In3Al8SbP12 (#1); DFT (r2SCAN); density 3.28 g/cm3; decomposition energy (negative if stable) 72 meV per atom; cohesive energy 3.82 eV per atom
Ni2PtSn4 (#166); r2SCAN+rVV10; shear modulus of elasticity 54 GPa; elastic modulus (E) 141 GPa
gamma′-Ni3Al (#221); DFT (r2SCAN); calculated VBM–CBM gap 0.00 eV; vs expt.: band gap 0 eV (Cu3Au type, a metal, no gap)
Ba15MnHf16O48 (#107); DFT (PBEsol); E_f -3.36 eV per atom
V7Al45 (C2/m); DFT (r2SCAN); mean atomic volume 15.8 Å3/atom
SrCu2GeS4 (#154); DD-r2SCANH with spin-orbit coupling; energy by which the lowest direct gap exceeds the band gap with the DD-r2SCANH functional 0.14 eV
Ba3In2Sn2 (#71); DFT (r2SCAN); shear modulus of elasticity 20 GPa; elastic modulus (E) 49 GPa
LaScSe3 (#62), Hf dopant on a La site; a hydrogen-like model (on r2SCAN's band mass) (remark: a hydrogen-like estimate); donor energy level below the bottom of the conduction band 0.01 eV; energy separation between the deepest defect level and the nearest band edge 0.01 eV
Ba4VN4 (#2); hybrid DFT (HSE06); calculated VBM–CBM gap 0.42 eV
MnAl15Sb12As4 (#160); r2SCAN+rVV10; compression modulus 60 GPa
ScGeSe3 (#148); r2SCAN+rVV10; mean atomic volume 24.8 Å3/atom
RbSn3As3 (Pnma); HSEsol; calculated min. direct gap 1.26 eV; calculated band gap with SOC 1.08 eV; density 5.31 g/cm3; decomposition energy (negative if stable) -54 meV per atom
W23Rh48Si (#6); DFT (PBEsol); shear modulus of elasticity 152 GPa; elastic modulus (E) 392 GPa
BeCdSi2P4 (#121); hybrid DFT (HSE06); calculated VBM–CBM gap 1.46 eV
Co2FeO4 (P4322); r2SCAN+U; density 5.32 g/cm3
Sr3La(CN2)2F5 (#8); DFT (r2SCAN); compression modulus 83 GPa
Bi2MoO4(TeO3)2 (C2/c); r2SCAN+rVV10; density 7.21 g/cm3; decomposition energy (negative if stable) -7 meV per atom; cohesive energy 4.52 eV per atom
O1-NiO2, non-spin-polarized; r2SCAN+U; calculated VBM–CBM gap 1.69 eV
rhombohedral Sb2Se3 (#166), element: Se; r2SCAN+D4; surface selenium vacancy formation energy 1.56 eV
BaIrAs (P213), (100) surface; r2SCAN+rVV10; work function Φ 3.08 eV
Mg2PtSi (P63/mmc), (0001) surface; DFT (r2SCAN); Ead (intact N2, r2SCAN) -0.43 eV
L12 UAl3; DFT (r2SCAN); shear modulus of elasticity 69 GPa; elastic modulus (E) 164 GPa
BaErAuSe3 (#63); r2SCAN+rVV10; mean atomic volume 26.0 Å3/atom
ordered Mg0.5Cd0.5O (#166); HSE06 with spin-orbit coupling where it matters, over all directions; effective mass of electrons 0.27 m_0
FeTi4S8 (#12); DFT (r2SCAN); highest magnetic moment on any atom 3.16 μB; spontaneous magnetization 0.12 T; magnitude of the spin polarization at the Fermi level 54 %; energy advantage of parallel spin alignment over the best alternative arrangement 6 meV per magnetic atom
Zr6ZnGa (P4/mmm); DFT (r2SCAN); density 6.91 g/cm3; decomposition energy (negative if stable) 35 meV per atom; cohesive energy 5.05 eV per atom; density of states at the Fermi energy 0.89 per eV per atom
Mg5Au2 (#72); RPBE; RPBE-calculated hydrogen adsorption energy ΔE_H* -0.18 eV
Ag2AlBS4 (#82); a fit to the RPA's screening (on r2SCAN's bands); range-separation parameter of the model dielectric function 1.32 Å⁻¹
kermesite (Sb2OS2); hybrid DFT (HSE06); calculated min. direct gap 1.98 eV
G-phase MnAl12(100) surface; DFT (r2SCAN); work function Φ 4.02 eV
SrAs3 (#12); hybrid DFT (HSE06); total magnetic moment per atom 0.00 Bohr magnetons per atom
cubic ScB12; DFT (PBEsol); shear modulus of elasticity 192 GPa; elastic modulus (E) 447 GPa